Computed values

According to revPBE, Fe₂PdNiB₂ (space group Fmm2, #42) has a density of states within about 0.2 eV of the Fermi energy of 0.684 states/eV per atom, an electron spin polarization in an energy window around E_F of -30.94 % and a maximum local spin moment of 2.167 μB.

At the PET-OMAD-S (machine-learned potential) level, GaAlN2 (space group P3m1) (P3m1 order with 17% unlike pairs) shows a formation energy from the elements of -1.05 eV/atom.

At the DFT-PBEsol level, Li₂InSn (space group Fm3̄m, #225) (at the lattice parameters of Li₂InPb) (remark: doubtful) shows a density of states within about 0.2 eV of the Fermi energy of 0.321 states/eV per atom and an average v_F of 10.82 10⁵ m/s.

According to DFT-PBEsol, Cs₂MgH₂F₂ (space group I4/mmm, #139) (under uniaxial strain of -3% in the [001] direction) has a computed lowest direct band-gap energy E_dir of 3.709 eV.